| formula | space group | theory | DOS at the Fermi level [per eV per atom] | bare electronic specific heat coefficient γ [mJ/(mol K²)] |
|---|---|---|---|---|
| AgAlBa3 | P21/m, #11 | r2SCAN meta-GGA | 0.80 | 9.40 |